First-principles data

TmTb$_2$Ni$_3$Ga$_8$ (Immm, No. 71) was studied in DFT-PBE, where its energy of formation equals -0.57 eV/atom. Within PBE0@PBE, ordered InGa$_{0.5}$Al$_{0.5}$O$_3$ (P$\bar{6}$m2, No. 187) is found to have a theoretical band gap of 4.18 eV.